| crystal | case | method | remark | lg(k_rev/s⁻¹) at 300 °C, site-normalised, unit coverages |
|---|---|---|---|---|
| decomposition of surface-bound N₂O to surface-bound NO and N on Mo(110) with 4.5 coadsorbed N(CH₃)₂ per nm² | in-plane cell area 1.12 nm² | harmonic transition-state theory on RPBE//rev-vdW-DF2 | the layer rearranges into a higher form than its reference, and a lower one may exist; no saddle, as the path falls straight to the products | -6.4 |
| RuO(C₆H₆)* dissociation to Ru(C₆H₆)* + O* at the (10-11) surface of ruthenium | - | harmonic transition-state theory on rev-vdW-DF2 | this method missed its lab check on barriers; an adsorbate's ring lies on the surface, and has nearly left its metal; close to its periodic image, so may depend on the cell's size | 7.4 |
| the reaction SiBrI2* → SiI2* + Br* on Si-terminated C49-TiSi2(021) (axes a < c < b) | - | harmonic transition-state theory on RPBE//rev-vdW-DF2 | an adsorbate has partly split; the surface itself rearranges | 2.5 |
| surface step Rh(hfac)* → Rh* + hfac* on Rh(100) | hfac: hexafluoroacetylacetonate | harmonic transition-state theory on optB88-vdW//rev-vdW-DF2 | the same calculation in rev-vdW-DF2 missed its lab check on barriers | 8.8 |